Q: What does DFT-PBEsol give for Al1 Ga2 In1 Sb4 in P222 (superlattice, 1/1 stacking)?
A: The calculated band gap is 0.0 eV.

Q: What does PET-OMat-S+D3(BJ) (machine-learned potential) give for a two-dimensional (2D) nanosheet of Ga2 S1 Se1?
A: The energy of formation is -0.6 eV per atom.

Task: estimate the DFT-PBEsol result for As1 Ga1 In1 P1 in P-4m2 (superlattice, 2/2 stacking).
Answer: volume 24 Å³ per atom

Q: What does DFT (LDA) give for Ga1 In1 P2 in Pmc21 (superlattice, 1/1 stacking)?
A: The hole mass (harmonic mean over directions) is 0.197 m_e.

Task: estimate the DFT-PBE result for C2 Cd1 Se2 Ti2 Zn1 in Pmm2 (superlattice, 2/2 stacking).
Answer: energy of formation -0.1 eV per atom

Q: What does WC give for Co1 P1 Zr2 in P21/m?
A: The density of states within about 0.4 eV of the Fermi level is 0.843 states/eV per atom.

Task: estimate the DFT (r2SCAN) result for MnRuO3 in R3c (remark: doubtful).
Answer: net moment 0.6 μB per atom

In experiments on Ba0.5Sr0.5TiO3 (alloy, Pm-3m), the optical gap is 3.96 eV (film).
Task: estimate the hybrid DFT (HSE06) result for BST50 in Fm-3m (superlattice, 1/1 stacking).
Answer: calculated band gap 3.2 eV

Q: What does DFT-PBEsol give for Cr1 N3 Ti1 V1 in P-3m1?
A: The energy of formation is -1.2 eV per atom.

Q: What does PBE+D3 give for a two-dimensional (2D) nanosheet of Sb2 Se1 Te2 (remark: doubtful)?
A: The electron affinity is 4.6 eV.

Task: estimate the vdW-DF-C09 result for a sheet of WSeTe (two layers, parallel, Te over Se) (remark: doubtful).
Answer: ionization potential 5.5 eV

Task: estimate the LAK result for bismuth scandate in R3c.
Answer: calculated band gap 3.7 eV

Task: estimate the PBEsol+D3(BJ) result for a sheet of GaSe (two layers, turned 180°, Se over a hollow).
Answer: calculated smallest direct gap 1.374 eV

Q: What does DFT-PBEsol give for Sr2NbTiO6 in P4/mmm?
A: The lattice constant a is 3.963 Å, the lattice constant c is 7.916 Å, the density is 5.502 g/cm³, the mean distance to the nearest neighbour is 2.124 Å and the mean distance from Sr to its 12 nearest neighbours is 2.803 Å.

Task: estimate the PET-OMat-S (machine-learned potential) result for Ge4 Nb1 Si4 V1 W2 in Pmmm (superlattice, 1/1 stacking).
Answer: energy of formation -0.2 eV per atom

Q: What does PBE+D3(BJ) give for Mo1 S4 Ta1 in P-6m2?
A: The energy of formation is -1.1 eV per atom.